Calculated properties

r2SCAN ΔSCF on r2SCAN+rVV10 geometries run on clean a-HfO2 slab, surface Hf atom (bonded to 5 O, and to O of the adsorbate; 1.9 Å below the adsorbate-free surface's top heavy atom) beside reacted EtOH (split into C2H5O (on Hf) and H (on O)), surface concentration Γ = 0.84 nm⁻² (remark: its lab check passed, but had no case like this; one small patch, and a learned potential made the glass; its calibration, in a metal, may not carry over; other products may be lower; less sure for a transition metal in a compound) finished: binding energy Eb of the hafnium 4f7/2 level with respect to the vacuum level of the surface without adsorbates (calibrated to one measured line) = 21.59 eV
PBEsol ΔSCF on r2SCAN+rVV10 geometries run on (0001) face of ruthenium with 25% of its hcp hollows filled by oxygen in a 2×2 superstructure, surface Ru atom (bonded to 9 Ru, and to Cl of the adsorbate; 1.2 Å below the adsorbate-free surface's top heavy atom) beside intact adsorbed WOCl4, surface concentration Γ = 0.99 nm⁻² (remark: its lab check passed, but had no case like this; at best metastable, as a reacted form is lower) finished: binding energy of the Ru 3d5/2 photoemission line (zero at the Fermi level, calibrated using one measured line) = 279.69 eV, Ru 3d5/2 BE shift from the substrate signal = -0.30 eV
r2SCAN run on Ru2Al3 (space group I4/mmm), interstitial Ar, most stable site, Ar next to 2 Al and 4 Ru, host Al displaced off the lattice sites, Ar taken from Ar gas (remark: not checked against measurements; the small cell strains the interstitial, raising its energy) finished: heat of solution without zero-point correction = 11.12 eV, dissolution energy including zero-point vibrational energy = 11.17 eV
DD-PBE0 run on interstitial N2 in amorphous In-Zn-O (In:Zn = 1:3), adjacent to a void, where the 0 charge state is an intact N2 molecule with one N coordinated to no cation and the other to Zn at 2.27 Å, EF at the conduction band edge, with respect to gaseous N2 (remark: a learned potential made the glass; not checked against measurements; without dispersion; one site in one model) finished: E^f (q = 0) = 1.46 eV
PBEsol run on Rh2Si (space group Pnma), structure type Co2Si, lattice parameters b < a < c, [100] tensile test under uniaxial stress conditions (remark: not checked against measurements) finished: engineering strain corresponding to the ideal tensile strength = 22.5 %
r2SCAN run on interstitial N at the coincidence interface of Si-terminated CoSi2(111) with bcc Ta(110), one solute atom per 1.22 nm², with Ta strained 0.5% and -1.5% to fit a 5:8 surface-cell match at 24.7° rotation (remark: not checked against measurements; an idealized interface, with no sites tried inside the Ta) finished: segregation energy from its most stable form, which pushes one Co off its site into an interstice, in bulk CoSi2 (negative if bound) (most stable site) = -3.53 eV
r2SCAN+rVV10 run on vitreous Nb2O5, reaction Nb-O + NH3 → Nb-NH2 + H-O of one molecule with one Nb-O bond, mean value for 3 representative bonds (remark: barely checked against measurements; a learned potential made the glass; probably about 0.2 eV too low, to judge by coupled cluster on molecules; the search is unsure in glasses with a metal; at some sites the attacked bond doesn't fully break) finished: transition-state energy relative to the gas-phase molecule and pristine glass = 1.47 eV
r2SCAN ΔSCF on r2SCAN+rVV10 geometries run on bare W(110), O atom (bonded to C and Si, and to W of the surface; one of 2 alike) of intact adsorbed Si(OEt)4, coverage 0.88 per nm² (remark: not checked against measurements; partly dissociated, with a bond stretched by over 18%; at best metastable, as a reacted form is lower) finished: core-level O 1s binding-energy shift (relative to O bonded to C and Si in gaseous Si(OEt)4, after adding the adsorbate-free surface's work function) = -0.48 eV, initial-state part of the O 1s shift (relative to O bonded to C and Si in gaseous Si(OEt)4, after adding the adsorbate-free surface's work function) = 2.28 eV, final-state (screening) part of the O 1s shift (relative to O bonded to C and Si in gaseous Si(OEt)4, after adding the adsorbate-free surface's work function) = -2.76 eV
harmonic transition-state theory on RPBE//rev-vdW-DF2 run on reaction HI* → H* + I* on Mo(110) precovered with 2.3 (Cp) per nm², surface cell area 1.75 nm² (remark: the saddle is mainly another motion than the bond's breaking) finished: log₁₀ of the forward rate constant kf (s⁻¹) at 200 °C = 12.2, log₁₀ of the forward rate constant kf (s⁻¹) at 300 °C = 12.4, log₁₀ of the forward rate constant kf (s⁻¹) at 400 °C = 12.4, log10 of the reverse rate coefficient in s⁻¹ per surface site at 300 °C, for unit coverages of the reacting species = -8.3
PW6B95-D3(BJ)//ωB97X-D3(BJ) run on ligand redistribution ZrF4(g) + SiCl4(g) → ZrClF3(g) + SiCl3F(g) (remark: not checked against measurements) finished: ΔrH(298 K) = -29.3 kJ mol⁻¹
PW6B95-D3(BJ)//ωB97X-D3(BJ) run on intermediate of the gas-phase ligand exchange Cu(dmap)2 + AlH(CH3)2 → CuH(dmap) + Al(dmap)(CH3)2, doublet, with both the old and the new bonds; dmap: 1-dimethylamino-2-propoxide (remark: not checked against measurements) finished: enthalpy relative to the separated reactants at 298 K = -177.8 kJ mol⁻¹
RPBE run on zirconium trialuminide (space group I4/mmm), complex of a missing zirconium atom and interstitial carbon, D0₂₃ structure (remark: not checked against measurements) finished: formation energy relative to the most stable C site in the extreme Al-rich limit, where a native defect has zero formation energy = 0.00 eV, formation energy relative to the most stable C site in the extreme Zr-rich limit, where a native defect has zero formation energy = 2.42 eV, ΔEf relative to the most stable C site (midpoint chemical potentials) = 1.20 eV